First-principles data

We ran ωB97X-D3(BJ) on gaseous GeCl3(NEt2) (name: trichloro(diethylamino)germane) and found that its max. bond angle Cl-Ge-N is 114 degrees.

We ran ωB97X-D3(BJ) on gaseous GeCl3(NC4H8) (name: trichloro(pyrrolidino)germane) and found that its max. bond angle Cl-Ge-N is 113 degrees.